Within r2SCAN+rVV10, BaAg2SiSe4 (space group I222) is found to have a total magnetic moment per atom of 0.00 μ_B/atom.
Within DFT-r2SCAN, ordered Rb₀.₅K₀.₅BaF₃ (space group P2₁/m) is found to have a total magnetic moment per atom of 0.00 μ_B/atom.
Within DFT-PBE, Lu₇Ir₂S₂ (space group Imm2) is found to have a total magnetic moment per atom of 0.00 μ_B/atom.
Os3Al5 (space group P4/mmm) was studied in DFT-r2SCAN, where its total magnetic moment per atom equals 0.00 μ_B/atom.